First-principles data

1. zinc-blende ZnS(110), with one H2S for each top Zn, a third of them split into SH and H, band of the Zn-S stretch of SH bonded to Hf and Zn (mixed with the antisymmetric Hf-Cl stretch of Cl bonded to Hf; 2 modes per cell) at the reacting site after the step S-H* + HfCl4 → S-HfCl3* + HCl, 1.2 nm² cell: rev-vdW-DF2 (remark: the product may have lower forms) intensity-weighted harmonic frequency ΣI_iω_i/ΣI_i 310 cm⁻¹
2. AlCl3 adsorbed on Al/Ni-terminated NiAl(110) precovered with 3.0 (EtCp) per nm², 1.64 nm² cell: rev-vdW-DF2 sum of net atomic Bader charges over the adsorbate -0.07 e, work function change upon adsorption, ΔΦ 0.99 eV, highest harmonic vibrational frequency of the adsorbate 518 cm⁻¹
3. one Re atom on free-standing monolayer 1H-WSe2 with two neighbouring empty Se columns, where it lands, in a periodic sheet of 77 atoms: HSE06+rVV10 on r²SCAN+rVV10 geometries highest occupied molecular orbital (HOMO) energy with respect to the vacuum on the atom's side of the sheet -5.04 eV, LUMO energy relative to the vacuum level on the atom's side -4.24 eV
4. InN, point defect Mo_In, direction-averaged, defect charge +3, carrier-phonon scattering not included: r²SCAN + T-matrix and Boltzmann transport (remark: this method missed its lab check on dopants that give free carriers; the defect's scattering is probably a little low; the change in the bonds probably reaches beyond the atoms calculated) defect concentration for a 10% reduction in lattice thermal conductivity at 300 K 4.4e+18 cm⁻³, defect concentration for a 50% reduction in lattice thermal conductivity at 300 K 7.3e+19 cm⁻³
5. HBr on the clean rutile GeO2(110) surface, coverage 0.93 per nm², reacted: split into Br (on Ge) and H (on O), 1 Br-H bond opened: r²SCAN+rVV10 QTAIM net charge on the adsorbate's original atoms 0.14 e, adsorption-induced vacuum level shift -0.15 eV
6. α-Al2O3 (R-3c), C_O–C_O complex, charge 0, spin 1, about C1 symmetry, nucleus: Al with 5 O at 1.86 to 2.02 Å and 1 C at 2.05 Å, 2.95 Å from the atom with the most spin: DD-PBE0 on HSE06 geometries (remark: the isotropic part lacks core polarization) isotropic hyperfine parameter a for ²⁷Al 93.6 MHz, axial part b of the aluminum-27 hyperfine interaction (A∥ = A_iso + 2b) 6.48 MHz
7. m-ZrO2, point defect Pt_Zr, charge +1, spin 1/2, about C1 symmetry, nucleus: Pt with 6 O at 1.93 to 2.10 Å, part of the defect, 1.93 Å from the atom with the most spin: DFT-HSE06 (remark: transition-metal guests' couplings missed their lab check; much of the isotropic part may be the PAW potential's error; the orbital term is left out, and may be large) isotropic hfcc for ¹⁹⁵Pt -544 MHz
8. otherwise clean Si(001)-2×1 with rebonded SB steps, reaction PH2* → PH* + H* (decomposition of an adsorbed fragment; the group's H moves to a surface Si atom that is three or more bonds from its site, and its P atom bonds to a surface Si atom that is bonded to its site) at two neighbouring rebonded atoms at a step's foot (Si-PH2 and Si-H), 4.73 nm² cell: RPBE//r²SCAN+rVV10 (remark: r2SCAN+rVV10 missed its lab check on barriers; a bare dimer is flat rather than buckled in some state; a spin crossing wasn't calculated; its electronic state is in doubt; the steps were kept buckled, though a level form with spins is lower in some methods) energy barrier 1.22 eV, reverse reaction barrier 1.43 eV
9. amorphous In-Zn-O with In:Zn = 1:3, Zn atom (bonded to 4 O; 3.12 Å from the defect) at an O vacancy (charge +2; the missing O was bonded to 1 In and 3 Zn; nearest metals Zn at 2.3 Å, Zn at 2.3 Å, Zn at 2.5 Å, In at 2.5 Å and Zn at 3.1 Å): LAK on r²SCAN geometries (remark: such values missed their lab check; a learned potential made the glass; includes a lasting rearrangement of the glass) nuclear quadrupole coupling constant C_Q of ⁶⁷Zn -14.9 MHz
10. SiO2 on the polar faces of GaN, Si atom (bonded to 3 O at 1.58 to 1.60 Å and 1 H at 1.60 Å; bonded to the added H; 1.9 Å into the amorphous SiO2 from the interface at the Ga face (0001) of GaN) at an O vacancy with added H (charge +1; 0.9 Å into the amorphous SiO2 from the interface at the Ga face (0001) of GaN) in a stack: r²SCAN ΔSCF on HSE06 geometries (remark: atoms' shifts narrowly missed their lab check; one small model of the interface; the frozen core made Si's shifts 12% too large in test molecules) Si 2p core-level shift with respect to the mean binding energy in the interior of a-SiO2 without the defect 0.00 eV
11. aqueous ligand substitution [NbO(OH)3(H2O)2] + H⁺ + Br⁻ → [NbOBr(OH)2(H2O)2] + H2O: PBE0-D3(BJ)/SMD//B3LYP-D4 with 12 explicit outer waters (remark: not checked against measurements, and ωB97M-V/SMD's mean absolute error on binding constants is 2.5 log units) decadic logarithm of K_eq at 25 °C -1.0
12. clean Pt(111), ordered monolayer of the carboxylic acid C8H8O2 (R-COOH → RCOO* + ½ H2, R = benzyl), 5 × 10¹⁴ molecules/cm², 2 per cell: rev-vdW-DF2 (remark: this kind of calculation missed its lab check) film thickness from the topmost atom of the uncoated substrate to the topmost atom of the monolayer, ignoring hydrogen 7.6 Å
13. Mg substituting for Si at the (011) twin boundary in MnP-type NiSi, 1.51 solute atoms per nm²: DFT-r2SCAN (remark: not checked against measurements; the solute's site lies off the boundary plane) segregation energy relative to the equivalent site in bulk NiSi (negative if bound), most stable site 0.09 eV
14. GaN, As_N–Fe_Ga complex, charge 0, spin 5/2, about C3v symmetry, nucleus: N with 3 Ga at 1.94 Å and 1 Fe at 1.95 Å, 1.95 Å from the atom with the most spin, mean of 3 alike: DFT-HSE06 a_iso(¹⁴N) 4.42 MHz, ¹⁴N dipolar HFCC A_dip (A∥ = A_iso + 2A_dip) 0.90 MHz, e²Qq/h (¹⁴N) -1.25 MHz, EFG asymmetry parameter η 0.28, atomic spin population (Voronoi partitioning) 0.162 electrons, s contribution to the site's PAW-sphere spin magnetisation 0.009 electrons
15. Sr-doped monoclinic Hf0.5Zr0.5O2 (P21/c) with Sr on 3.12% of cation sites and charge-compensating vacancies on 1.56% of O sites, epitaxial constraint: polar phase (111), biaxial strain +1%, orientation of lowest energy for this phase, 1 SQS, Zr16Hf15SrO63: r²SCAN+rVV10 half the trace of the in-plane stress tensor (tensile positive) -4.9 GPa
16. amorphous LaAlO3 with one added Ir atom, q = +1 e, averaged over the simulation cells: PBEsol on r²SCAN geometries (remark: not checked against measurements; a learned potential made the glass; an electronic state is unsure; a saddle is unconfirmed) ΔE‡ for 10 Å migration from the lowest-energy site 3.05 eV
17. COOH* → CO* + OH* on Al-terminated Ni2Al3(10-11): rev-vdW-DF2 TS C···O distance (bond cleavage) 1.53 Å, absolute value of the transition-state imaginary frequency, frozen slab 114 cm⁻¹, Q_ads^TS (Bader, net) -1.14 e, E_ZPE(TS) − E_ZPE(IS) -0.06 eV
18. amorphous In-Ga-O with In:Ga = 1:2, O atom (bonded to 1 In and 2 Ga; 2.51 Å from the defect) at interstitial H (charge -1; as H on metal; nearest metals Ga at 1.8 Å, In at 2.1 Å, In at 2.4 Å, In at 3.3 Å and Ga at 3.5 Å): HSE06 on r²SCAN geometries (remark: such values missed their lab check; a learned potential made the glass; usually not the lowest form at this charge; includes a lasting rearrangement of the glass) ¹⁷O NMR quadrupolar coupling parameter C_Q 5.69 MHz
19. Si-N bond scission by aqueous HCl in Si(NHSiH3)2F-NHSiH3 (a model cluster for Si3N4), associative route in 1 M pre-associated etchant with 3 extra explicit solvent waters: ωB97M-V/C-PCM//B3LYP-D4 (remark: this method missed its lab check; the change with temperature is unreliable; ωB97M-V's Si-N barriers are far below those from measured etch rates) log10 of the per-bond transition state theory rate in s⁻¹ at 80 °C with 1 M preformed etchant complex 4.6
20. perovskite (CaTiO3)_8 containing 4 Ca-site Bi and 4 Ti-site Sc, SQS (one configuration), zero-stress relaxation, space group Cc: DFT-PBEsol (remark: not checked against measurements) softest optical mode frequency at Γ (40 atoms per cell, LO-TO splitting not included) 50 cm⁻¹, frequency of the hardest optical Γ mode in the 40-atom cell with no LO-TO correction 767 cm⁻¹
21. wurtzite-phase Al0.67Sc0.33N(0001) layer between two tungsten (110) contacts held at the same potential, 8 cation planes thick, ordered alloy with zigzag chains of the rarer cation, bcc W strained to fit the film, abrupt single-domain model, with 2/3 N added for each outermost cation at its top interface, polarized toward the top interface: PBEsol on r²SCAN+rVV10 geometries (remark: not checked against measurements) E_z in the film (+z along the out-of-plane polarization) 5.7 MV/cm
22. solid Mg(C9H15BN)2 (C9H15BN has SMILES CC1=CB(N(C)C)C=C(C)[CH-]1), molecular crystal, space group P21/c, 2 formula units per primitive cell: PBE0-D4//rev-vdW-DF2 (remark: the same calculation in rev-vdW-DF2 missed its lab check on differences between like compounds) energy of sublimation in the static-lattice approximation 107.7 kJ mol⁻¹, latent heat of sublimation at 298 K 102.7 kJ mol⁻¹, static sublimation energy (D4 dispersion term only) 116.6 kJ mol⁻¹
23. Cl diffusing along the Σ11 (113)[1-10] STGB of fcc Cu: RPBE (remark: the same calculation in r2SCAN missed its lab check) segregation energy from the energetically most favorable site in bulk copper (negative if exothermic) -0.42 eV
24. iodine transfer from adsorbed SiICH3 to the Si-terminated HfSi(210) surface (b < c < a setting) to form adsorbed SiCH3: RPBE//rev-vdW-DF2 (remark: not checked against measurements) energy change of the surface reaction, each species adsorbed on its own 0.16 eV